Calculations on hexagonal ordered EuI0.5Br1.5 (P63mc) with r2SCAN+rVV10 yield an in-plane (ab) hole effective mass of 17 m0.

Calculations on tetragonal SrRuOsP2 (I-4m2) with r2SCAN yield a real dielectric function ε1(633 nm) of 5.2 and an ε2 at 633 nm of 13.

With r2SCAN, we obtain for tetragonal Y2Pd4ZnAl3 (P-4m2) a DOS at EF of 0.64 per eV per atom.

With r2SCAN shifted to the HSE06 gap, we obtain for monoclinic RbGd(SO4)2·H2O (P21/c) an optical absorption edge at 1 μm⁻¹ (direct transitions only) of 7.42 eV, a calculated offset of the absorption onset above the band gap of 0.02 eV, an optical absorption edge at 10 μm⁻¹ (direct transitions only) of 9.76 eV, a direct-transition absorption coefficient α(589 nm) of 0.00 per μm and a photovoltaic efficiency limit of a 0.5 μm film from direct optical transitions of 0.0 %.